First-principles data

largely disordered CdHf in contact with a-HfSiO4, interfacial oxygen 7 nm⁻²
functional: r²SCAN
remark: a learned potential made the glass
work function of the metal surface exposed by separating the interface: 4.216 eV

Y3Be in contact with a-HfO2
functional: r²SCAN
remark: a learned potential made the glass
work function of the metal surface exposed by separating the interface: 3.073 eV

crystalline W3AlN4 in contact with a-ZrO2, interfacial oxygen 2 nm⁻²
functional: r²SCAN
remark: a learned potential made the glass
work function of the metal surface exposed by separating the interface: 4.717 eV
rigid work of separation: 3.984 J/m2

crystalline Ru3Ag on amorphous ZrO2
functional: r²SCAN
remark: a learned potential made the glass
work function of the metal surface exposed by separating the interface: 4.837 eV
rigid work of separation: 1.325 J/m2

crystalline Mo3VC4 in contact with a-ZrO2, interfacial oxygen 4.5 nm⁻²
functional: r²SCAN
remark: a learned potential made the glass
work function of the metal surface exposed by separating the interface: 5.455 eV

crystalline WZr in contact with a-HfO2, interfacial oxygen 4.5 nm⁻²
functional: r²SCAN
remark: a learned potential made the glass
work function of the metal surface exposed by separating the interface: 3.887 eV
rigid work of separation: 2.872 J/m2

crystalline W3HfC4 on amorphous HfO2
functional: r²SCAN
remark: a learned potential made the glass
work function of the metal surface exposed by separating the interface: 3.685 eV
rigid work of separation: 1.964 J/m2

Bi3Sc on amorphous Al2O3
functional: r²SCAN
remark: a learned potential made the glass
work function of the metal surface exposed by separating the interface: 3.633 eV
rigid work of separation: 0.982 J/m2

GaZr in contact with a-HfO2
functional: r²SCAN
remark: a learned potential made the glass
work function of the metal surface exposed by separating the interface: 3.514 eV
rigid work of separation: 2.234 J/m2

crystalline HfZrC2 in contact with a-HfSiO4, interfacial oxygen 7 nm⁻²
functional: r²SCAN
remark: a learned potential made the glass
work function of the metal surface exposed by separating the interface: 4.462 eV

crystalline TaZrN2 in contact with a-Al2O3, interfacial oxygen 7 nm⁻²
functional: r²SCAN
remark: a learned potential made the glass
work function of the metal surface exposed by separating the interface: 4.784 eV

crystalline NbVC2 on amorphous ZrO2 with 7 O/nm² between them
functional: r²SCAN
remark: a learned potential made the glass
work function of the metal surface exposed by separating the interface: 5.659 eV

Ta3W in contact with a-HfO2
functional: r²SCAN
remark: a learned potential made the glass
work function of the metal surface exposed by separating the interface: 3.981 eV
rigid work of separation: 3.354 J/m2

crystalline Nb3HfC4 in contact with a-HfO2, interfacial oxygen 4.5 nm⁻²
functional: r²SCAN
remark: a learned potential made the glass
work function of the metal surface exposed by separating the interface: 5.092 eV

crystalline Ir in contact with a-HfSiO4, interfacial oxygen 7 nm⁻²
functional: r²SCAN
remark: a learned potential made the glass
work function of the metal surface exposed by separating the interface: 6.261 eV
rigid work of separation: 0.803 J/m2

BaTa on amorphous Al2O3
functional: r²SCAN
remark: a learned potential made the glass
work function of the metal surface exposed by separating the interface: 2.319 eV
rigid work of separation: 2.155 J/m2